DFT results

Ni2Cu2Al (I4/mmm), +2% biaxial strain in the (001) plane, other dimensions held / DFT (r2SCAN) / density of states within about 0.2 eV of the Fermi energy 0.440 states/eV per atom / energy relative to the unstrained structure 10.09 meV atom⁻¹ / average in-plane stress (σxx + σyy)/2 (tensile > 0) 6.764 GPa
hexagonal SnHgYb (#186), (0001)-plane biaxial strain: +2%, cell clamped out of plane / r2SCAN+SOC (remark: doubtful) / density of states within about 0.2 eV of the Fermi energy 3.338 states/eV per atom
orthorhombic RuW (#51), with the lattice vectors of WPt / hybrid DFT (HSE06) / density of states within about 0.2 eV of the Fermi energy 0.914 states/eV per atom / average electron speed at the Fermi level 4.100 10⁵ m/s
tetragonal Zn2Y3Sr (#123) / WC / density of states within about 0.2 eV of the Fermi energy 1.459 states/eV per atom